Simulation summary

Calculations on C10H12AgF3N2O2 in P-1, No. 2 with r2SCAN+rVV10 yield a Vzz at the Ag nucleus of 14.4 ×10²¹ V/m² and an EFG asymmetry parameter η at the Ag site of 0.69.

Calculations on CeRh2Sn in Amm2 with r2SCAN yield a Vzz at the Sn nucleus of 10.7 ×10²¹ V/m² and an EFG asymmetry parameter η at the Sn site of 0.57.

Calculations on LaNi5Zn7 in Imm2, No. 44 with r2SCAN yield a Vzz at the La nucleus of 5.12 ×10²¹ V/m², an EFG asymmetry parameter η at the La site of 0.42, a magnitude of the La quadrupole coupling constant of 25.5 MHz and a highest zero-field quadrupole resonance frequency of the La nuclei of 5.37 MHz.

With r2SCAN, we obtain for Mn8TiZr3 in P3m1, No. 156 a Vzz at the Ti nucleus of -0.82 ×10²¹ V/m², an EFG asymmetry parameter η at the Ti site of 0.99, a magnitude of the Ti quadrupole coupling constant of 4.92 MHz and a highest zero-field quadrupole resonance frequency of the Ti nuclei of 0.944 MHz.